Calculated properties

r²SCAN+rVV10 gives Si2H6 adsorbed on a free monolayer of WS2 (coverage 0.72 per nm², intact) a min. nonbonded d(Si···S), Si in adsorbate, S in surface of 3.67 Å, a largest change in Si-Si bond length on adsorption of 0.013 Å and a largest change in d(Si–H) from the free to the adsorbed molecule of 0.001 Å.